First-principles data

formula; space group; case; functional; remark; result
(110) surface of GaAs with one OH group bound to each outermost gallium atom and one hydrogen atom to each outermost arsenic atom; -; "surface O atom (bonded to Ga, and to W of the adsorbate; 0.1 Å below the adsorbate-free surface's top heavy atom) beside the adsorbed product of the step O-H* + WF6 → O-WF5* + HF, coverage 0.74 per nm²"; r2SCAN ΔSCF on r2SCAN+rVV10 geometries; "its lab check passed, but had no case like this; the surface is metastable, as it has a lower form; the product may have lower forms; less sure, as electrons probably drifted into a level that the hole pulls down"; BE(O 1s) relative to E_vac of the surface prior to adsorption (single-line experimental calibration) 536.46 eV
adsorbate-free Si(111) (2×2) surface with adatoms and rest atoms; -; "Cl atom (bonded to Hf; Cl-Hf 2.37 Å; one of 2 alike) of intact adsorbed HfCl4, coverage 0.65 per nm²"; HSE06 ΔSCF on r2SCAN+rVV10 geometries; "not checked against measurements; the real surface's full reconstruction is left out; partly dissociated, with a bond stretched by over 18%; at best metastable, as a reacted form is lower"; Cl 2p3/2 BE shift (reference: Cl attached to Hf in HfCl4 vapor) -2.66 eV
Ta2Si; I4/mcm, tetragonal; unsupported (101) film with a thickness of 1.17 nm, made, 18 atomic layers, both faces Ta-terminated and cut 0.34 Å above the next Si layer, 300 K, current along [010]; r²SCAN; not checked against measurements; "ballistic conductance per unit width 4.64 G₀/nm; ballistic conductance per unit cross-sectional area 0.307 ×10¹⁵ S/m²; per-area ballistic conductance ratio (G/A)/(G/A)_bulk 0.745; bulk-normalized conductivity (CRTA, same τ as bulk) 0.352"
otherwise H-terminated Ge(110); -; reaction Si2Cl6(g) → Si2Cl5* + Cl* (dissociative adsorption) at two bonded surface atoms (bare Ge and bare Ge), 1.36 nm² cell; HSE06-D3(BJ)//r2SCAN+rVV10; not checked against measurements; "adsorption energy prior to reaction, negative for binding -0.66 eV; overall reaction energy, from the separated reactants to the product -1.79 eV"
bare monoclinic ZrO2(-111); -; ligand transfer O* + COF2 → O-COF* + F*, which hands F to a top Zr atom (originally bonded to 6 O), 1.33 nm² cell; RPBE//r2SCAN+rVV10; not checked against measurements; "pre-reaction adsorption energy, negative for a bound state -0.73 eV; ΔE_rxn (separated reactants → product, most favourable site found) -1.82 eV"
gas-phase dissociative ionization Pd(NH2)(acac) + e⁻ → Pd(NH2) + acac⁺ (rearranged) + 2 e⁻; -; acac: acetylacetonato; r2SCAN-D4//ωB97X-D3(BJ); not checked against measurements; thermochemical onset at 0 K 11.62 eV
amorphous In-Ga-Zn-O (In:Ga:Zn = 1:3:6); -; "H atom (neighbours Zn at 1.63 Å (which has 3 O), Zn at 1.72 Å (3 O); nearest O at 2.50 and 2.62 Å) at interstitial H (charge -1; as H on metal; nearest metals Zn at 1.6 Å, Zn at 1.7 Å, Zn at 2.8 Å, Zn at 2.8 Å and Ga at 2.9 Å)"; r²SCAN; "such values missed their lab check, which had only other elements; a learned potential made the glass; usually not the lowest form at this charge; includes a lasting rearrangement of the glass"; "nuclear quadrupole coupling constant C_Q of ²H 0.055 MHz; quadrupole asymmetry parameter η 0.59"
alpha-quartz SiO2; P3_221, trigonal; K–B defect pair (K_i–B_Si), charge 0, atom: O with 1 B at 1.50 Å, 1 Si at 1.60 Å and 1 K at 2.47 Å, 1.5 Å from the defect; r2SCAN ΔSCF; such values missed their lab check; "O 1s XPS chemical shift relative to the defect-free host -1.09 eV; initial-state component of the oxygen 1s XPS chemical shift, referenced to the defect-free host -0.95 eV; final-state term of the O 1s CLS (referenced to the defect-free bulk) -0.14 eV"
h-BN; P6_3/mmc, hexagonal; Si substitutional on B (SiB), at the measured lattice, charge 0, spin 1/2, about C3v symmetry, nucleus: N with 3 B at 1.45 Å, 3.8 Å from the atom with the most spin, mean of 6 alike; r2SCAN on HSE06 geometries; in a test radical the isotropic part was over 25% off the all-electron value; "a_iso(¹⁴N) 0.75 MHz; dipolar hyperfine coupling T of ¹⁴N (A∥ = A_iso + 2T) 0.18 MHz"
amorphous In-Ga-O with In:Ga = 2:1; -; "In atom (bonded to 5 O and 1 H; to 6 O without the defect; 2.00 Å from the defect) at an O vacancy with one H 2.6 Å away (charge -1; as H on metal; the missing O was bonded to 3 In and 1 Ga; the metals nearest to the vacant site are In at 1.7 Å, Ga at 2.2 Å, In at 2.2 Å, Ga at 2.5 Å and Ga at 3.5 Å)"; HSE06 on r2SCAN geometries; "such values missed their lab check, which had only other elements; a learned potential made the glass; metals trap two of the electrons, and in HSE06 such forms are almost never as stable as charge +1"; ¹¹⁵In quadrupolar coupling constant C_Q 275 MHz
amorphous In-Ga-O with In:Ga = 3:1; -; "O atom (bonded to 2 In and 2 Ga; to 2 In and 1 Ga without the defect; 3.87 Å from the defect) at an O vacancy (charge +2; the missing O was bonded to 3 In and 1 Ga; nearest metals In at 2.1 Å, In at 2.2 Å, In at 2.6 Å, Ga at 2.6 Å and In at 3.6 Å)"; HSE06 on r2SCAN geometries; "such values missed their lab check; a learned potential made the glass"; ¹⁷O quadrupole coupling C_Q (eQV_zz/h) 2.76 MHz
SiF3(a) → SiF2(a) + F(a) on Ti5Si3(0001)-Si/Ti; -; -; harmonic transition-state theory on rev-vdW-DF2; "this method missed its lab check on barriers; the program warned about an electronic state"; "log10(k_f/s⁻¹) at 200 °C 3.0; log10(k_f/s⁻¹) at 300 °C 4.8; log10(k_f/s⁻¹) at 400 °C 6.1; log10 of the reverse rate constant in s⁻¹ at 300 °C, per site at unit coverages -2.6"